Calculated properties

crystal, symmetry, functional, remark, magnetic moment [μ_B/atom]
V6AlAs, F4132, DFT-r2SCAN, the magnetic order is undecided, 0.07
Si6O9N2, R-3c, r²SCAN+rVV10, -, 0.00
Sr7LaTa6V2O24, R3, DFT-r2SCAN, -, 0.00
Ba8CuZnGa2N8, C2/m, optB86b-vdW, -, 0.00